First-principles data

* B1 Mg1 Na1 O3 (P-1, triclinic): SevenNet-0 (machine-learned potential) shear modulus (Hill average) 25.55 GPa, Young's modulus (Hill average) 67.16 GPa, Poisson's ratio (Hill average) 0.314, longitudinal speed of sound in a polycrystal 5.970 km/s, transverse speed of sound in a polycrystal 3.106 km/s, elastic Debye temperature 464.1 K
* As1 Ba1 F1 Mg1 (P4/nmm, tetragonal): HSE06 energy of formation -2.2 eV per atom
* Na2NiO2 (R-3m): HISS (remark: doubtful: it relaxed to a cell whose proportions differ from the given one's by over 8%) net moment 0.4 μB per atom
* Cd1 K1 Na1 Se2 (I-4m2, tetragonal): r2SCAN hole mass (harmonic mean over directions) 0.577 m_e
* Ce1 Cu1 Ge1 (P63/mmc, hexagonal), (0001) biaxial strain, ε = -0.8%: PBEsol lowest optical phonon at the zone centre (negative if imaginary) 58.83 cm⁻¹
* GaAl3N4 (P3m1), +1.5% uniaxial strain along [0001]: PBEsol volume 11 Å³ per atom
* N8 Sc5 Y3 (P4mm, tetragonal): HSE06 energy of formation -1.9 eV per atom
* Pb6CdSe7 (I4/mmm): r2SCAN-L volume 29 Å³ per atom
* zincblende BeS, uniaxially strained by -2% along [001]: M06-SX calculated band gap 3.9 eV [expt.: unstrained BeS (F-43m): band gap = 5.5 eV]
* C (Fd-3m), +2.4% uniaxial strain along [111], other dimensions held: r2SCAN+D4 energy relative to the unstrained cell 11.91 meV/atom, uniaxial stress, positive in tension 27.54 GPa
* Al1 B1 Ga2 P4 (P3m1, trigonal), (10-10) biaxial strain, ε = -1.5%: r2SCAN energy relative to the unstrained cell 5.917 meV/atom, mean in-plane stress, positive in tension -3.532 GPa
* Al2 In1 Sr1 Zn1 (Imm2, orthorhombic), cell parameters taken from SrZnInGa2: rSCAN density of states within about 0.2 eV of the Fermi level 0.255 states/eV per atom